Simulation summary

In experiments on AgF (Fm-3m), the formation enthalpy is -204.7 kJ/mol.
Task: estimate the DFT-PBEsol result for B1 silver monofluoride.
Answer: formation enthalpy -0.87 eV/atom

Q: What does DFT-PBE give for TlO4F (F-43m)?
A: The wavenumber of the lowest-lying optical phonon at the Brillouin zone centre (negative if imaginary) is -613.9 1/cm.

Q: What does WC give for BaPbN2C2S2Cl2 (Pm, #6) (-1.6% uniaxial deformation along [010])?
A: The electron band mass is 0.82 m0.

Task: estimate the DFT-PBE result for SnSiGe2 (P3m1, #156) (+1.2% uniaxial deformation along [1-100]).
Answer: unit-cell edge length a 4.206 Å, unit-cell edge length c 13.70 Å, density 4.658 g cm⁻³, average nearest-neighbor distance 2.506 Å, shortest Ge–X distance (X in the first shell) 2.438 Å and maximum first-shell Ge–neighbour separation r_max 2.685 Å